DFT results

According to rVV10, a neutral vacant Pd site in orthorhombic PdSe₂ (24-atom cell, Se-rich) has a formation energy E_f of 0.06 eV.

At the vdW-DF-cx level, tetragonal LaAuAl₃(100) surface (space group I4mm, no. 107) (6.5 Å film) shows a work function φ of 3.66 eV.